First-principles data

ZrGa on 4H-SiC(000-1); r²SCAN with HSE06 band edges (remark: this method failed its lab check); electron barrier 1.94 eV; hole barrier 1.20 eV